Computed values

Task: estimate the transition-state theory on HSE06-D3(BJ)//r²SCAN+rVV10 result for the reaction O-H* + Hf(NMe2)4 → O-Hf(NMe2)3* + HNMe2 (Hf(NMe2)4 = tetrakis(dimethylamido)hafnium) at a full inhibitor layer of butyltrihydroxysilane (bound by Si(nBu)(OH)3 + H* → SiC4H11O2* + H2O; 2.8 per nm²) on amorphous SiO2 with 4.1 OH per 100 Å² of surface (cell footprint 1.45 nm², gas pressure set to 10 Pa) (remark: not checked against measurements; an unconfirmed saddle; one patch of a glass that a learned potential made; the separated products may be too high; the slab has a lower form; with estimated vibrations).
Answer: log10 of the site-normalized net reaction rate in s⁻¹ at 150 °C, with competing channels neglected -2.7, log10 of the site-normalized net reaction rate in s⁻¹ at 250 °C, with competing channels neglected -3.2 and log10 of the site-normalized net reaction rate in s⁻¹ at 350 °C, with competing channels neglected -3.5